According to r2SCAN on HSE06 geometries, platinum on the zirconium site (PtZr) in baddeleyite (zirconia) (charge +1, spin 1/2, about C1 symmetry, nucleus: Zr with 7 O at 2.03 to 2.38 Å, 2.38 Å from the atom with the most spin) (remark: hardly checked against measurements for such a metal; the isotropic part is numerically unsure by about 3 MHz; the isotropic part lacks core polarization; in a test radical the isotropic part was over 25% off the all-electron value) has a ⁹¹Zr Fermi contact term A_iso of 4.95 MHz.